formula	space group	functional	energy of mixing from Ba2ZnO3 and Ba2HgO3 in the C2/c structure [meV/atom]
Ba8ZnHg3O12	P1	HSE06	5.818